Compound  Space group  Method  Result
HfInCsBr6  F-43m  r2SCAN+rVV10  formation energy per atom -1.57 eV/atom
Be2C  Fm-3m  diffusion Monte Carlo on cohesion (with LDA's fixed nodes, against r2SCAN+rVV10)  DMC correction to the cohesive energy -0.39 eV/atom